SrLaBr5 [P21/m] was studied in r²SCAN, of the electrons alone, where its birefringence equals 0.080 and its refractive index equals 1.858.
Within r²SCAN, of the electrons alone, at long wavelengths, KBeAs [P63/mmc] is found to have a birefringence of 0.613 and a refractive index of 2.472.